Simulation summary

We ran DFT-r2SCAN on SrSnSiO5 (C2/c, #15) and found that its band gap pressure coefficient is 70.5 meV/GPa, its calculated ∂Eg/∂(ln V) is -8.77 eV, its calculated direct band gap deformation potential ∂Eg,dir/∂ln V is -8.46 eV and its modulus of hydrostatic compression is 124 GPa.

When Zr5PdIn4 (P4/mmm, #123) is calculated with DFT-r2SCAN, the spectral reflectance R(λ) at 450 nm is 45 %, the spectral reflectance R(λ) at 550 nm is 48 %, the spectral reflectance R(λ) at 633 nm is 48 % and the spectral reflectance R(λ) at 650 nm is 48 %.

We ran DFT-r2SCAN on ZrPd12Al3 (P4/mmm) and found that its Zr 4d electron count per atom (filled states) is 2.8, its zirconium 4d band centre (filled states only, Fermi level at zero) is -3.05 eV, its Pd 4d electron count per atom (filled states) is 9.3, its palladium 4d band centre (filled states only, Fermi level at zero) is -2.87 eV, its Al 3p electron count per atom (filled states) is 1.9 and its aluminum 3p band centre (filled states only, Fermi level at zero) is -3.88 eV.

We ran DFT-r2SCAN on Ca3MnN4 (Pmn21, #31) and found that its plasma energy is 0.64 eV, its RMS Fermi velocity is 0.83 ×10⁵ m/s, its ρλ is 105 ×10⁻¹⁶ Ω m², its lowest plasma frequency ωp is 0.47 eV, its maximum plasma energy ħω_p is 0.86 eV and its resistivity–mean free path product along the best axis is 63.1 ×10⁻¹⁶ Ω m².

We ran DFT-r2SCAN on Cd3(SeO3)2(SeO4) (P21, #4) and found that its mean net atomic charge of Cd from Bader analysis is 1.42 e, its mean net atomic charge of Se from Bader analysis is 2.39 e and its mean net atomic charge of O from Bader analysis is -1.15 e.

We ran DFT-r2SCAN on Sc3Mg3Pd2 (P-62m) and found that its bulk modulus B is 74 GPa.

When Ba3Cu3Sc4O12 (I4/mcm, #140) is calculated with r2SCAN+U, the mean Bader atomic volume of barium is 23.1 Å³, the mean Bader atomic volume of copper is 10.6 Å³, the mean Bader atomic volume of scandium is 8.2 Å³ and the mean Bader atomic volume of oxygen is 13.6 Å³.

We ran DFT-r2SCAN on MnNiGa2 (P4/mmm, #123) and found that its single-crystal elastic constant C11 is 169 GPa, its single-crystal elastic constant C12 is 80.6 GPa, its single-crystal elastic constant C13 is 112 GPa, its single-crystal elastic constant C33 is 155 GPa, its single-crystal elastic constant C44 is 88.0 GPa and its single-crystal elastic constant C66 is 77.0 GPa.